Calculated properties

formula & case & method & remark & ¹⁷O quadrupolar coupling constant C_Q [MHz] \\
\hline
InGaZnO$_4$ in the amorphous phase & O atom (bonded to 1 In and 3 Zn; 3.44 Å from the defect) at interstitial H (charge +1; as a hydroxyl; nearest metals Zn at 2.2 Å, Zn at 2.4 Å, In at 2.5 Å, Ga at 2.7 Å and Ga at 2.8 Å) & HSE06 on r2SCAN geometries & such values missed their lab check; a learned potential made the glass & 2.64 \\